Crystal & Symmetry & System & Theory & e²qQ/h of ²⁷Al [MHz] & Local spin population from Voronoi analysis [electrons] \\
\hline
wurtzite AlN & P63mc & Sc on Al's site next to interstitial N, charge 0, spin 1/2, about Cs symmetry, nucleus: Al with 4 N at 1.87 to 1.90 Å, 4.49 Å from the atom with the most spin, mean of 2 alike & PBEsol on HSE06 geometries & 2.02 & 0.007 \\